Computed values

At the r2SCAN meta-GGA level, La3Pd2In3 (C2/m) shows an interband ε2 (0.5 eV) of 83, an interband ε2 (0.75 eV) of 48, an interband ε2 (1 eV) of 32, an interband ε2 (1.25 eV) of 27, an interband ε2 (1.5 eV) of 24 and an interband ε2 (2 eV) of 19.

According to r2SCAN meta-GGA, tetragonal Ti2MoCu (No. 123) has an interband ε2 (3 eV) of 18 and an interband ε2 (5 eV) of 13.

At the r2SCAN meta-GGA level, monoclinic ordered ScHf0.5Ti0.5N2 (No. 10) shows an interband ε2 (0.5 eV) of 9.9, an interband ε2 (0.75 eV) of 4.8, an interband ε2 (1 eV) of 6.4, an interband ε2 (1.25 eV) of 4.3, an interband ε2 (1.5 eV) of 3.0 and an interband ε2 (2 eV) of 1.8.

According to r2SCAN meta-GGA, cubic RhPdZnGa (No. 216) has an interband ε2 (3 eV) of 8.9 and an interband ε2 (5 eV) of 5.2.

At the r2SCAN meta-GGA level, monoclinic Ca4Cu (No. 12) shows an interband ε2 (3 eV) of 2.0 and an interband ε2 (5 eV) of 2.3.

According to r2SCAN meta-GGA, hexagonal BaIrGa (No. 194) has an interband ε2 (3 eV) of 8.6 and an interband ε2 (5 eV) of 2.8.

At the r2SCAN meta-GGA level, hexagonal MgIrGa (No. 187) shows an interband ε2 (0.5 eV) of 0.72, an interband ε2 (0.75 eV) of 0.36, an interband ε2 (1 eV) of 1.9, an interband ε2 (1.25 eV) of 14, an interband ε2 (1.5 eV) of 17 and an interband ε2 (2 eV) of 14.

At the r2SCAN meta-GGA level, CaLa2Ir (R-3m) shows an interband ε2 (3 eV) of 7.1 and an interband ε2 (5 eV) of 5.7.

According to r2SCAN meta-GGA, monoclinic ScPdAu4 (No. 12) has an interband ε2 (0.5 eV) of 57, an interband ε2 (0.75 eV) of 44, an interband ε2 (1 eV) of 39, an interband ε2 (1.25 eV) of 25, an interband ε2 (1.5 eV) of 23 and an interband ε2 (2 eV) of 16.

According to r2SCAN meta-GGA, tetragonal Ta6CrPt (No. 139) has an interband ε2 (3 eV) of 16 and an interband ε2 (5 eV) of 11.

According to r2SCAN meta-GGA, rhombohedral Ti2Co3Ni (No. 166) has an interband ε2 (0.5 eV) of 70, an interband ε2 (0.75 eV) of 60, an interband ε2 (1 eV) of 59, an interband ε2 (1.25 eV) of 57, an interband ε2 (1.5 eV) of 39 and an interband ε2 (2 eV) of 23.

At the r2SCAN meta-GGA level, orthorhombic Zr3Cu4Si4 (No. 71) shows an interband ε2 (0.5 eV) of 51, an interband ε2 (0.75 eV) of 23, an interband ε2 (1 eV) of 20, an interband ε2 (1.25 eV) of 20, an interband ε2 (1.5 eV) of 20 and an interband ε2 (2 eV) of 19.